Calculated properties

Within r2SCAN, Ir<sub>5</sub>Mo<sub>4</sub>Mg (space group P4/mmm) is found to have an average volume per atom of 15 Å³/atom.